Calculated properties

[r²SCAN] orthorhombic Ru2Rh in Cmcm, biaxially strained by -2% in the (100) plane: maximum first-shell bond length around rhodium = 2.738 Å, lattice strain Δd/d_0 of the (100) planes = 1.492 %